cubic MgAgZn$_{2}$ in Fm$\bar{3}$m by DFT (PBEsol) (remark: without LO-TO splitting) => highest phonon wavenumber at q = 0 (without LO–TO splitting) 246 cm⁻¹
VZnBaO₄ in I4mm by CHGNet 0.3.0 (machine-learned potential) (remark: without LO-TO splitting) => highest phonon wavenumber at q = 0 (without LO–TO splitting) 690 cm⁻¹
trigonal HgZn$_{2}$SeTe$_{2}$ in P3m1, (0001) biaxial strain, ε$_{∥}$ = -3.6%, ε$_{⊥}$ = 0 by PET-OMat-S (machine-learned potential) (remark: without LO-TO splitting) => highest phonon wavenumber at q = 0 (without LO–TO splitting) 219 cm⁻¹
tetragonal K$_{2}$TaNbO$_{6}$ in P4/mmm, +4.5% axial strain in the [100] direction by DFT (LDA) (remark: without LO-TO splitting) => highest phonon wavenumber at q = 0 (without LO–TO splitting) 866 cm⁻¹